HSE06 predicts that FeTiPb2O6 [P4/mmm] has a calculated bandgap of 0.00 eV.
HSE06@PBE predicts that Hf3SiO8 [C2/m] (+2% biaxial strain in the (010) plane) has a calculated bandgap of 4.49 eV.
LDA gives a sheet of HfSSe (-1% in-plane biaxial strain) a calculated bandgap of 0.38 eV.
revPBE gives Al4Sr [I4/mmm] ((110) in-plane biaxial strain of +3%, no out-of-plane cell relaxation) a calculated bandgap of 0.00 eV.
HSE06@PBE predicts that Cd3F2Br2Cl2 [Fmmm] (under uniaxial strain of +1% in the [010] direction) has a calculated bandgap of 3.51 eV.
HSE06@PBE gives WMoO6 [Pmn21] (+2% biaxial strain in the (010) plane) a calculated bandgap of 3.32 eV.
MS2 gives ZnMg6O7 [R-3m] (under uniaxial strain of +1% in the [11-20] direction) a calculated bandgap of 3.72 eV.
PBE0 predicts that Cs2PbSnBr6 [P4/mmm] (+2.4% biaxial strain in the (110) plane, other dimensions held) has a calculated bandgap of 2.64 eV.